{"formula": "Ca-Ag-Au-Zn compound Ca2AgAu2Zn", "sg": "Ibam", "xc": "r2SCAN", "colour CIELAB (L*)": 85, "colour CIELAB (a*)": -1, "colour CIELAB (b*)": 2, "colour CIELAB (C*)": 2}
{"formula": "Y-Ta-Fe compound YTaFe2", "sg": "P4/mmm", "xc": "r2SCAN", "colour CIELAB (L*)": 75, "colour CIELAB (a*)": 2, "colour CIELAB (b*)": -2, "colour CIELAB (C*)": 3}
{"formula": "Y2Co2SnC", "sg": "Immm", "xc": "r2SCAN", "colour CIELAB (L*)": 75, "colour CIELAB (a*)": -3, "colour CIELAB (b*)": 11, "colour CIELAB (C*)": 11}
{"formula": "Cu-Zn-Al compound Cu2ZnAl", "sg": "Pmm2", "xc": "r2SCAN", "colour CIELAB (L*)": 78, "colour CIELAB (a*)": -6, "colour CIELAB (b*)": -9, "colour CIELAB (C*)": 11}